DFT results

At the r2SCAN meta-GGA level, Sr2Ca2SO3 (space group Imm2) (remark: doubtful: the cell and its end members may not have kept one structure) shows a SrCaO2–SrCaS2 mixing energy (I41/amd endmembers as reference) of 175.5 meV/atom.

At the vdW-DF-C09 level, SrCaSO (space group I41md) (remark: doubtful: the cell and its end members may not have kept one structure) shows a SrCaO2–SrCaS2 mixing energy (I41/amd endmembers as reference) of 154.0 meV/atom.